First-principles data

The etch step *Ga + *NH2 + HBr(g) → *Ga-Br + NH3(g) (HBr turning NH2 into NH3) on GaN(10-10) passivated with a single NH2 on every outermost Ga and a single H on every outermost N (periodic slab with a lateral area of 0.99 nm²) was studied in r²SCAN+rVV10, where its Ga-Br distance in the product between the atoms that were meant to bond equals 3.90 Å.